Calculations on the etch step CH2F2(g) → CH2F (on 1 O) + F (on 2 Zn) (CH2F2 breaking its C-F bond) on clean amorphous InGaZnO$_{4}$ surface (1.16 nm² cell) with rev-vdW-DF2//r2SCAN+rVV10 (remark: not checked against measurements; one patch of a glass that a learned potential made) yield an adsorption energy before reaction (negative if bound) of -0.67 eV and a reaction energy (from the separated reactants to the product) of -1.47 eV.